We ran r2SCAN+rVV10 on KCaI3 in Cmcm and found that its m_h* along the heaviest direction is 1.91 m₀, its energy separation to the next band at the valence band maximum is 0.05 eV, its smallest splitting between the lowest and next conduction bands near the conduction band minimum is 0.11 eV, its minimum VB1–VB2 splitting over states near the VBM is 0.00 eV, its energy of the lowest opposite-spin conduction state above the conduction band minimum is 0.00 eV and its energy separation between the VBM and the opposite-spin valence band edge is 0.00 eV. When LiHfCoSn in F-43m is calculated with r2SCAN+rVV10, the m_h* along the heaviest direction is 1.25 m₀, the energy separation to the next band at the valence band maximum is 0.00 eV, the smallest splitting between the lowest and next conduction bands near the conduction band minimum is 1.09 eV, the minimum VB1–VB2 splitting over states near the VBM is 0.00 eV and the conduction-band complexity factor is 6.4.